Relaxed structures from a DFT study of Pd on Ga's site in GaP (F-43m)

They can include metastable forms and reference structures, such as a clean host or a free molecule. Learned potentials proposed many of the starting structures, and made any amorphous part.

A periodic cell (Ga127P128Pd, net moment 1 μB), relaxed in r2SCAN:
256
Lattice="-10.9039 10.9039 10.9039 10.9039 -10.9039 10.9039 10.9039 10.9039 -10.9039" pbc="T T T"
P 9.544 9.545 -6.856
Ga 5.452 5.453 -5.452
Ga 8.184 8.185 -5.478
P 6.825 4.095 -4.093
P 12.264 4.1 -4.101
P 4.095 6.825 -4.093
P 9.545 6.825 -4.106
P 6.824 9.545 -4.106
P 4.099 12.265 -4.101
Ga 5.467 2.737 -2.725
Ga 10.904 2.735 -2.731
Ga 16.347 2.729 -2.724
Ga 2.737 5.468 -2.725
Ga 8.188 5.463 -2.734
Ga 13.625 5.46 -2.734
Ga 5.463 8.188 -2.734
Ga 10.906 8.184 -2.738
Ga 2.734 10.904 -2.731
Ga 8.184 10.906 -2.738
Ga 5.46 13.625 -2.734
Ga 2.729 16.347 -2.724
P 6.825 1.368 -1.363
P 12.264 1.369 -1.364
P 17.701 1.366 -1.356
P 9.545 4.099 -1.366
P 14.984 4.097 -1.365
P 4.154 4.155 -1.374
P 1.367 6.825 -1.363
P 6.844 6.844 -1.369
P 12.264 6.822 -1.367
P 4.098 9.546 -1.366
P 9.549 9.549 -1.37
P 1.369 12.264 -1.364
P 6.822 12.265 -1.368
P 4.097 14.984 -1.366
P 1.366 17.702 -1.356
P 1.456 1.456 -1.251
Ga 5.464 0.005 0.002
Ga 10.903 0 -0.002
Ga 8.185 2.734 -0.001
Ga 13.624 2.734 0.001
Ga 2.822 2.823 0.007
Ga 0.004 5.464 0.002
Ga 5.494 5.495 0.004
Ga 10.905 5.461 0.001
Ga 2.734 8.185 -0.001
Ga 8.195 8.196 0.003
Ga 5.461 10.905 0.001
Ga 2.733 13.624 0.001
P 4.113 1.383 1.358
P 9.544 1.367 1.363
P 14.984 1.366 1.361
P 1.382 4.113 1.358
P 6.828 4.101 1.365
P 12.265 4.098 1.368
P 4.101 6.829 1.365
P 9.547 6.825 1.37
P 1.367 9.544 1.363
P 6.824 9.547 1.37
P 4.098 12.265 1.368
P 1.365 14.985 1.361
Ga 2.701 0.003 2.652
Ga 8.183 -0.001 2.723
Ga 13.624 0.001 2.723
Ga 19.106 -0.003 2.652
Ga 0.002 2.701 2.652
Ga 5.468 2.734 2.729
Ga 10.904 2.732 2.729
Ga 16.353 2.727 2.72
Ga 2.733 5.468 2.729
Ga 8.186 5.46 2.734
Ga 13.626 5.461 2.737
Ga -0.001 8.183 2.723
Ga 5.46 8.186 2.734
Ga 10.905 8.184 2.742
Ga 2.731 10.904 2.729
Ga 8.184 10.905 2.742
Ga 0 13.624 2.723
Ga 5.461 13.626 2.736
Ga 2.727 16.353 2.72
Ga -0.004 19.106 2.653
P 1.358 1.359 4.048
P 6.815 -4.09 4.089
P 12.264 -4.095 4.098
P 4.071 -1.357 4.051
P 9.542 -1.364 4.089
P 14.985 -1.362 4.087
P 6.822 1.362 4.087
P 12.264 1.364 4.089
P 17.736 1.356 4.051
P -1.357 4.071 4.051
P 4.092 4.092 4.083
P 9.543 4.094 4.098
P 14.992 4.09 4.089
P -4.091 6.815 4.089
P 1.361 6.822 4.087
P 6.818 6.818 4.097
P 12.266 6.825 4.11
P -1.364 9.543 4.089
P 4.094 9.543 4.098
P 9.545 9.545 4.111
P -4.095 12.264 4.098
P 1.363 12.265 4.089
P 6.825 12.267 4.11
P -1.363 14.985 4.087
P 4.09 14.992 4.089
P 1.356 17.736 4.051
Ga 2.72 -2.72 5.426
Ga 8.176 -2.725 5.45
Ga -0.001 0 5.419
Ga 5.438 0 5.43
Ga 16.368 0 5.43
Ga -2.721 2.72 5.426
Ga 2.718 2.719 5.426
Ga 13.631 2.724 5.45
Ga -0.001 5.439 5.43
Ga -2.725 8.176 5.45
Ga 2.724 13.631 5.45
Ga 0 16.369 5.43
Ga 5.452 -5.452 5.452
Ga 10.903 -5.457 5.468
Ga 13.627 -2.723 5.453
Ga 10.903 0 5.452
Ga 8.18 2.723 5.453
Ga -5.453 5.452 5.452
Ga 5.45 5.451 5.452
Ga 10.903 5.457 5.468
Ga 2.722 8.18 5.453
Ga 8.178 8.178 5.468
Ga -5.458 10.904 5.468
Ga -0.001 10.904 5.452
Ga 5.457 10.904 5.468
Ga -2.723 13.627 5.453
P 6.813 -6.813 6.823
P 12.273 -6.817 6.838
P 4.082 -4.082 6.801
P 9.539 -4.084 6.817
P 1.359 -1.36 6.795
P 6.804 -1.361 6.803
P 12.266 -1.36 6.816
P -1.36 1.36 6.795
P 4.079 1.358 6.798
P 9.54 1.36 6.816
P -4.083 4.082 6.801
P 1.358 4.079 6.798
P 6.808 4.078 6.81
P 12.268 4.084 6.817
P -6.814 6.813 6.823
P -1.361 6.804 6.803
P 4.078 6.808 6.81
P 9.534 6.817 6.838
P -4.084 9.539 6.817
P 1.36 9.541 6.816
P 6.817 9.535 6.838
P -6.818 12.273 6.838
P -1.361 12.267 6.816
P 4.083 12.269 6.817
Ga 10.928 -8.183 8.241
Ga 8.174 -5.443 8.18
Ga 5.443 -2.721 8.17
Ga 10.902 -2.721 8.18
Ga 2.719 -0.003 8.166
Ga 8.169 -0.001 8.173
Ga -0.003 2.719 8.166
Ga 5.44 2.716 8.17
Ga 10.904 2.721 8.18
Ga -2.722 5.443 8.17
Ga 2.715 5.44 8.17
Ga 8.166 5.436 8.179
Ga -5.444 8.175 8.18
Ga -0.001 8.169 8.173
Ga 5.435 8.166 8.179
Ga 10.879 8.182 8.241
Ga -8.183 10.928 8.242
Ga -2.721 10.903 8.18
Ga 2.72 10.905 8.18
Ga 8.182 10.88 8.241
P 9.537 -6.798 9.548
P 6.806 -4.081 9.538
P 4.081 -1.361 9.536
P 9.534 -1.36 9.54
P 1.354 1.354 9.534
P 6.804 1.358 9.538
P -1.361 4.081 9.536
P 4.059 4.06 9.534
P 9.536 4.079 9.541
P 6.749 6.749 9.53
P -4.081 6.807 9.538
P 1.358 6.805 9.538
P -6.798 9.538 9.547
P -1.361 9.534 9.54
P 4.078 9.536 9.541
P 9.446 9.446 9.652
Ga 8.166 -8.166 10.893
Ga 5.442 -5.443 10.9
Ga 2.72 -2.721 10.904
Ga 8.17 -2.721 10.905
Ga 0 0 10.906
Ga 5.442 -0.002 10.905
Ga 10.903 0 10.902
Ga -2.721 2.72 10.904
Ga 2.707 2.708 10.907
Ga 8.169 2.719 10.903
Ga -5.443 5.443 10.9
Ga -0.002 5.442 10.905
Ga 5.409 5.409 10.908
Ga 10.898 5.439 10.905
Ga 8.08 8.08 10.912
Ga -8.166 8.166 10.892
Ga -2.721 8.17 10.905
Ga 2.718 8.169 10.903
Ga 5.439 10.899 10.905
P 9.569 -9.57 12.155
P -9.569 9.569 12.155
P 6.805 -6.806 12.265
P 4.082 -4.082 12.272
P 9.538 -4.081 12.265
P 1.36 -1.361 12.275
P 6.805 -1.361 12.272
P -1.361 1.361 12.275
P 4.078 1.356 12.274
P 9.536 1.36 12.267
P -4.083 4.082 12.272
P 1.356 4.079 12.274
P 6.802 4.075 12.269
P -6.806 6.806 12.265
P -1.362 6.805 12.272
P 4.074 6.802 12.269
P 9.52 6.79 12.262
P -4.081 9.538 12.265
P 1.359 9.537 12.267
P 6.79 9.521 12.262
Ga 8.176 -5.45 13.624
Ga 5.442 -2.722 13.64
Ga 2.719 -0.002 13.645
Ga 8.172 -0.001 13.633
Ga -0.002 2.719 13.646
Ga 5.443 2.717 13.637
Ga -2.723 5.443 13.64
Ga 2.717 5.444 13.637
Ga 8.169 5.435 13.633
Ga -5.45 8.176 13.624
Ga -0.001 8.172 13.633
Ga 5.434 8.17 13.633
P 4.078 -1.363 15.014
P 1.358 1.359 15.015
P -1.363 4.078 15.014
P 4.085 4.085 15.001
P 6.811 6.811 14.987
Ga 2.712 -2.712 16.396
Ga -0.001 0 16.394
Ga -2.713 2.712 16.395
Ga 2.725 2.725 16.372
P 1.35 -1.35 17.782
P -1.351 1.35 17.782
Pd 0 -0.002 21.621

A periodic cell (Ga127P128Pd, net moment 1 μB), relaxed in HSE06:
256
Lattice="-10.9302 10.9302 10.9302 10.9302 -10.9302 10.9302 10.9302 10.9302 -10.9302" pbc="T T T"
P 9.567 9.568 -6.873
Ga 5.465 5.466 -5.463
Ga 8.204 8.205 -5.491
P 6.842 4.105 -4.102
P 12.294 4.111 -4.112
P 4.105 6.842 -4.102
P 9.568 6.842 -4.116
P 6.841 9.569 -4.116
P 4.111 12.294 -4.112
Ga 5.482 2.744 -2.73
Ga 10.931 2.743 -2.738
Ga 16.385 2.736 -2.731
Ga 2.743 5.482 -2.73
Ga 8.208 5.477 -2.74
Ga 13.658 5.474 -2.741
Ga 5.476 8.208 -2.74
Ga 10.932 8.205 -2.744
Ga 2.742 10.931 -2.738
Ga 8.204 10.933 -2.744
Ga 5.474 13.658 -2.741
Ga 2.736 16.385 -2.731
P 6.843 1.371 -1.365
P 12.293 1.373 -1.367
P 17.742 1.369 -1.359
P 9.569 4.11 -1.368
P 15.02 4.107 -1.368
P 4.166 4.166 -1.377
P 1.371 6.843 -1.365
P 12.294 6.839 -1.37
P 6.86 6.861 -1.372
P 4.109 9.569 -1.368
P 9.572 9.573 -1.372
P 1.373 12.293 -1.367
P 6.839 12.295 -1.37
P 4.107 15.02 -1.368
P 1.369 17.742 -1.359
P 1.468 1.468 -1.24
Ga 5.479 0.005 0.002
Ga 10.93 0 -0.001
Ga 8.205 2.742 0
Ga 13.657 2.741 0.002
Ga 2.839 2.84 0.019
Ga 0.005 5.48 0.002
Ga 5.509 5.509 0.006
Ga 10.931 5.475 0.002
Ga 2.741 8.206 0
Ga 8.216 8.216 0.004
Ga -0.001 10.93 -0.001
Ga 5.475 10.932 0.003
Ga 2.74 13.657 0.002
P 4.127 1.388 1.364
P 9.567 1.371 1.367
P 15.02 1.369 1.365
P 1.387 4.128 1.364
P 6.846 4.112 1.37
P 12.294 4.109 1.373
P 4.112 6.847 1.37
P 9.571 6.842 1.375
P 1.37 9.568 1.367
P 6.841 9.571 1.375
P 4.109 12.295 1.373
P 1.368 15.02 1.365
Ga 10.929 -2.739 2.737
Ga 16.375 -2.741 2.739
Ga 2.705 0.007 2.654
Ga 8.203 -0.001 2.731
Ga 13.656 0.001 2.731
Ga 19.155 -0.006 2.655
Ga 0.006 2.705 2.654
Ga 5.484 2.741 2.739
Ga 10.93 2.739 2.737
Ga 16.393 2.733 2.726
Ga 2.741 5.485 2.739
Ga 8.207 5.474 2.742
Ga 13.659 5.475 2.745
Ga -0.001 8.204 2.731
Ga 5.474 8.207 2.742
Ga 2.739 10.931 2.737
Ga 0 13.657 2.731
Ga 5.474 13.659 2.745
Ga 2.733 16.394 2.726
Ga -0.007 19.155 2.654
Ga 10.932 8.204 2.75
Ga 8.204 10.932 2.75
P 6.83 -4.099 4.098
P 12.293 -4.105 4.11
P 4.076 -1.358 4.056
P 9.565 -1.367 4.099
P 15.02 -1.365 4.099
P 1.362 1.362 4.057
P 6.84 1.365 4.099
P 12.294 1.367 4.099
P 17.783 1.358 4.056
P -1.359 4.077 4.056
P 4.102 4.103 4.095
P 9.567 4.105 4.11
P 15.029 4.099 4.099
P -4.1 6.831 4.098
P 1.365 6.84 4.099
P 6.835 6.836 4.109
P 12.296 6.842 4.123
P -1.368 9.566 4.099
P 4.105 9.567 4.11
P 9.568 9.569 4.124
P -4.106 12.293 4.11
P 1.367 12.295 4.099
P 6.842 12.297 4.123
P -1.366 15.02 4.099
P 4.099 15.03 4.099
P 1.358 17.783 4.056
Ga 2.726 -2.726 5.437
Ga -0.001 0 5.432
Ga 5.449 -0.001 5.441
Ga 16.41 0.001 5.441
Ga -2.727 2.726 5.438
Ga 2.725 2.726 5.439
Ga -0.001 5.45 5.441
Ga 0 16.411 5.441
Ga 5.465 -5.465 5.465
Ga 10.93 -5.472 5.484
Ga 8.195 -2.731 5.463
Ga 13.659 -2.729 5.468
Ga 10.93 0 5.466
Ga 8.2 2.729 5.468
Ga 13.664 2.731 5.463
Ga -5.466 5.465 5.465
Ga 5.464 5.465 5.467
Ga 10.93 5.472 5.484
Ga -2.731 8.195 5.463
Ga 2.729 8.201 5.468
Ga 8.198 8.199 5.484
Ga -5.472 10.93 5.484
Ga -0.001 10.93 5.466
Ga 5.471 10.93 5.484
Ga -2.73 13.66 5.468
Ga 2.73 13.665 5.463
P 6.829 -6.829 6.841
P 4.091 -4.091 6.817
P 9.561 -4.093 6.834
P 1.362 -1.363 6.811
P 6.818 -1.364 6.818
P 12.296 -1.363 6.834
P -1.364 1.363 6.811
P 4.088 1.361 6.814
P 9.563 1.363 6.834
P -4.092 4.091 6.817
P 1.361 4.088 6.814
P 6.824 4.088 6.828
P 12.298 4.093 6.834
P -6.83 6.829 6.841
P -1.364 6.819 6.818
P 4.088 6.825 6.828
P -4.093 9.562 6.834
P 1.362 9.564 6.834
P -1.364 12.297 6.834
P 4.092 12.299 6.834
P 12.302 -6.835 6.858
P 9.557 6.835 6.858
P 6.835 9.558 6.858
P -6.835 12.303 6.858
Ga 8.194 -5.455 8.2
Ga 5.455 -2.728 8.19
Ga 10.928 -2.727 8.2
Ga 2.725 -0.003 8.186
Ga 8.187 -0.001 8.192
Ga -0.003 2.725 8.186
Ga 5.453 2.722 8.19
Ga 10.931 2.727 8.201
Ga 8.186 5.448 8.2
Ga -2.728 5.456 8.19
Ga 2.721 5.453 8.19
Ga -5.456 8.194 8.2
Ga -0.002 8.188 8.192
Ga 5.448 8.187 8.2
Ga -2.727 10.929 8.2
Ga 2.726 10.932 8.201
Ga 10.955 -8.202 8.266
Ga 10.905 8.202 8.266
Ga 8.202 10.905 8.267
Ga -8.202 10.956 8.266
P 9.56 -6.812 9.571
P 6.822 -4.09 9.562
P 4.09 -1.364 9.56
P 9.556 -1.363 9.563
P 1.357 1.357 9.558
P 6.82 1.361 9.562
P -1.365 4.091 9.56
P 4.068 4.069 9.558
P 9.558 4.087 9.565
P -4.091 6.823 9.562
P 1.36 6.821 9.562
P 6.763 6.764 9.553
P -6.813 9.561 9.571
P -1.364 9.557 9.563
P 4.087 9.559 9.565
P 9.462 9.462 9.691
Ga 8.185 -8.186 10.913
Ga 5.457 -5.457 10.927
Ga 2.727 -2.728 10.932
Ga 8.189 -2.727 10.932
Ga -0.001 0 10.934
Ga 5.454 -0.002 10.933
Ga -2.728 2.728 10.932
Ga 2.713 2.714 10.935
Ga 8.188 2.724 10.93
Ga 5.42 5.421 10.937
Ga -5.458 5.457 10.927
Ga -0.002 5.455 10.933
Ga 10.924 5.45 10.932
Ga 8.09 8.091 10.949
Ga -8.187 8.186 10.913
Ga -2.727 8.189 10.932
Ga 2.724 8.189 10.93
Ga 5.45 10.925 10.932
P 9.598 -9.599 12.17
P -9.6 9.599 12.17
P 6.824 -6.825 12.294
P 4.093 -4.093 12.302
P 9.561 -4.09 12.296
P 1.364 -1.364 12.306
P 6.821 -1.365 12.303
P -1.365 1.364 12.306
P 4.088 1.359 12.305
P 9.559 1.362 12.297
P -4.094 4.093 12.302
P 1.359 4.088 12.305
P 6.818 4.084 12.3
P -6.826 6.825 12.294
P -1.365 6.821 12.303
P 4.083 6.818 12.3
P 9.542 6.802 12.294
P 6.802 9.543 12.294
P -4.09 9.561 12.296
P 1.362 9.559 12.297
Ga 8.197 -5.464 13.656
Ga 5.455 -2.729 13.675
Ga 2.725 -0.002 13.681
Ga 8.191 -0.001 13.667
Ga -0.002 2.726 13.681
Ga 5.456 2.723 13.672
Ga 8.188 5.445 13.67
Ga -2.73 5.456 13.675
Ga 2.723 5.456 13.672
Ga -5.464 8.197 13.656
P 4.094 4.095 15.039
P 6.827 6.827 15.025
P 4.087 -1.367 15.053
P 1.361 1.362 15.054
P -1.367 4.088 15.053
Ga 2.718 -2.718 16.438
Ga -0.001 0 16.437
Ga -2.719 2.718 16.438
Ga 2.731 2.732 16.414
P 1.352 -1.353 17.83
P -1.353 1.353 17.83
Pd 0 0 21.64

A periodic cell (Ga127P128Pd, net moment 3 μB), relaxed in HSE06:
256
Lattice="-10.9302 10.9302 10.9302 10.9302 -10.9302 10.9302 10.9302 10.9302 -10.9302" pbc="T T T"
Ga 10.929 8.202 -8.201
Ga 8.201 10.93 -8.201
P 6.831 6.832 -6.832
P 12.297 6.831 -6.831
P 9.564 9.564 -6.832
P 6.831 12.297 -6.831
Ga 5.465 5.465 -5.465
Ga 10.928 5.465 -5.465
Ga 8.198 8.198 -5.466
Ga 5.464 10.929 -5.465
P 6.831 4.099 -4.099
P 12.296 4.099 -4.099
P 4.098 6.831 -4.099
P 9.563 6.832 -4.099
P 6.831 9.564 -4.099
P 4.098 12.297 -4.099
Ga 5.464 2.732 -2.732
Ga 10.929 2.732 -2.732
Ga 16.396 2.732 -2.732
Ga 2.732 5.465 -2.732
Ga 8.197 5.465 -2.732
Ga 13.662 5.465 -2.732
Ga 5.464 8.198 -2.732
Ga 10.93 8.198 -2.733
Ga 2.732 10.93 -2.732
Ga 8.197 10.93 -2.733
Ga 5.465 13.663 -2.732
Ga 2.731 16.396 -2.732
P 1.364 1.365 -1.364
P 6.83 1.366 -1.366
P 12.296 1.366 -1.366
P 17.762 1.366 -1.366
P 4.099 4.099 -1.367
P 9.563 4.099 -1.366
P 15.029 4.099 -1.366
P 1.366 6.831 -1.366
P 6.831 6.831 -1.366
P 12.296 6.831 -1.366
P 4.098 9.564 -1.366
P 9.563 9.564 -1.366
P 1.366 12.297 -1.366
P 6.831 12.296 -1.366
P 4.098 15.029 -1.366
P 1.365 17.763 -1.366
Pd -0.001 0 0
Ga 5.463 0 0
Ga 10.93 0 0
Ga 16.396 0 0
Ga 2.728 2.729 0.001
Ga 8.197 2.732 0
Ga 13.663 2.732 0.001
Ga 0 5.463 0
Ga 5.465 5.465 0.001
Ga 10.93 5.465 0
Ga 2.732 8.197 0
Ga 8.197 8.198 0
Ga -0.001 10.93 0
Ga 5.465 10.93 0
Ga 2.732 13.663 0
Ga 0 16.397 0
P 1.364 -1.365 1.365
P 6.83 -1.366 1.367
P 12.296 -1.366 1.367
P 17.762 -1.366 1.366
P -1.366 1.365 1.365
P 4.098 1.366 1.367
P 9.563 1.366 1.367
P 15.029 1.366 1.366
P 1.366 4.098 1.366
P 6.831 4.099 1.367
P 12.296 4.099 1.366
P -1.367 6.831 1.366
P 4.098 6.831 1.367
P 9.563 6.831 1.366
P 1.366 9.564 1.367
P 6.831 9.564 1.366
P -1.367 12.297 1.367
P 4.098 12.297 1.366
P 1.366 15.029 1.366
P -1.366 17.763 1.366
Ga 5.464 -2.732 2.733
Ga 10.929 -2.732 2.733
Ga 16.396 -2.732 2.732
Ga 2.728 0.001 2.729
Ga 8.197 0 2.733
Ga 13.663 0 2.733
Ga 0 2.729 2.729
Ga 5.464 2.732 2.733
Ga 10.93 2.732 2.733
Ga 16.395 2.732 2.733
Ga -2.733 5.465 2.733
Ga 2.731 5.464 2.732
Ga 8.197 5.465 2.733
Ga 13.662 5.465 2.733
Ga -0.001 8.197 2.733
Ga 5.465 8.198 2.733
Ga 10.929 8.198 2.733
Ga -2.733 10.93 2.733
Ga 2.732 10.931 2.733
Ga 8.197 10.93 2.733
Ga 0 13.663 2.733
Ga 5.464 13.663 2.733
Ga -2.732 16.396 2.732
Ga 2.732 16.396 2.732
P 6.831 -4.099 4.099
P 12.296 -4.099 4.099
P 4.099 -1.367 4.099
P 9.563 -1.366 4.099
P 15.029 -1.367 4.099
P 1.366 1.366 4.098
P 6.831 1.367 4.099
P 12.296 1.366 4.099
P -1.368 4.099 4.099
P 4.098 4.099 4.099
P 9.563 4.099 4.099
P 15.029 4.099 4.099
P -4.1 6.831 4.099
P 1.366 6.831 4.099
P 6.831 6.831 4.099
P 12.296 6.832 4.099
P -1.367 9.564 4.099
P 4.098 9.564 4.099
P 9.563 9.564 4.099
P -4.1 12.297 4.099
P 1.365 12.297 4.099
P 6.831 12.297 4.099
P -1.367 15.029 4.099
P 4.098 15.029 4.099
Ga 5.465 -5.465 5.466
Ga 10.928 -5.465 5.465
Ga 2.732 -2.732 5.465
Ga 8.197 -2.733 5.465
Ga 13.662 -2.733 5.465
Ga 0 0 5.464
Ga 5.465 0.001 5.466
Ga 10.93 0 5.465
Ga -2.733 2.732 5.465
Ga 2.732 2.732 5.465
Ga 8.197 2.733 5.465
Ga 13.662 2.733 5.465
Ga -5.466 5.465 5.466
Ga 0 5.465 5.466
Ga 5.465 5.465 5.465
Ga 10.931 5.465 5.465
Ga -2.733 8.198 5.465
Ga 2.732 8.198 5.465
Ga 8.197 8.198 5.466
Ga -5.466 10.929 5.465
Ga -0.001 10.93 5.465
Ga 5.464 10.932 5.465
Ga -2.733 13.663 5.466
Ga 2.732 13.663 5.465
P 6.831 -6.832 6.832
P 12.297 -6.831 6.831
P 4.098 -4.099 6.832
P 9.563 -4.099 6.832
P 1.366 -1.366 6.831
P 6.831 -1.366 6.832
P 12.296 -1.366 6.832
P -1.367 1.366 6.831
P 4.098 1.367 6.832
P 9.564 1.366 6.832
P -4.099 4.099 6.832
P 1.366 4.099 6.832
P 6.831 4.099 6.832
P 12.296 4.099 6.832
P -6.832 6.832 6.832
P -1.367 6.831 6.832
P 4.098 6.831 6.832
P 9.563 6.831 6.831
P -4.1 9.564 6.832
P 1.366 9.564 6.832
P 6.83 9.563 6.831
P -6.832 12.297 6.831
P -1.367 12.296 6.832
P 4.098 12.297 6.832
Ga 10.929 -8.202 8.202
Ga 8.198 -5.466 8.199
Ga 5.464 -2.733 8.198
Ga 10.93 -2.733 8.198
Ga 2.732 0 8.198
Ga 8.197 0 8.198
Ga -0.001 2.732 8.197
Ga 5.465 2.733 8.198
Ga 10.93 2.733 8.198
Ga -2.733 5.465 8.198
Ga 2.732 5.465 8.198
Ga 8.197 5.466 8.198
Ga -5.467 8.198 8.198
Ga 0 8.198 8.198
Ga 5.465 8.198 8.198
Ga 10.93 8.202 8.202
Ga -8.202 10.93 8.202
Ga -2.734 10.93 8.198
Ga 2.732 10.93 8.198
Ga 8.201 10.931 8.202
P 9.564 -6.833 9.565
P 6.831 -4.099 9.564
P 4.098 -1.366 9.564
P 9.563 -1.367 9.564
P 1.366 1.366 9.564
P 6.831 1.366 9.564
P -1.367 4.099 9.564
P 4.098 4.099 9.564
P 9.564 4.099 9.564
P -4.1 6.832 9.564
P 1.366 6.831 9.564
P 6.83 6.831 9.563
P -6.833 9.564 9.564
P -1.367 9.564 9.564
P 4.099 9.564 9.564
P 9.564 9.565 9.565
Ga 8.201 -8.202 10.93
Ga 5.464 -5.465 10.929
Ga 2.732 -2.732 10.93
Ga 8.197 -2.733 10.931
Ga -0.001 0 10.93
Ga 5.465 0 10.931
Ga -2.733 2.732 10.93
Ga 2.732 2.732 10.931
Ga 8.197 2.733 10.93
Ga -5.466 5.465 10.929
Ga -0.001 5.465 10.931
Ga 5.464 5.465 10.932
Ga -8.202 8.202 10.93
Ga -2.734 8.198 10.931
Ga 2.732 8.198 10.93
Ga 8.201 8.201 10.931
P 6.831 -6.831 12.298
P 4.098 -4.099 12.297
P 1.366 -1.366 12.297
P 6.831 -1.367 12.297
P -1.367 1.366 12.297
P 4.098 1.366 12.297
P -4.1 4.099 12.297
P 1.366 4.099 12.297
P 6.831 4.099 12.297
P -6.832 6.831 12.298
P -1.367 6.831 12.297
P 4.098 6.831 12.297
Ga 5.464 -2.733 13.663
Ga 2.732 0 13.663
Ga 0 2.732 13.663
Ga 5.464 2.733 13.663
Ga -2.733 5.465 13.663
Ga 2.732 5.465 13.663
P 4.098 -1.367 15.03
P 1.366 1.366 15.03
P -1.367 4.099 15.029
P 4.098 4.099 15.03
Ga 2.731 -2.732 16.397
Ga -0.001 0 16.397
Ga -2.733 2.732 16.396
Ga 2.732 2.732 16.396
P 1.365 -1.366 17.763
P -1.367 1.366 17.763
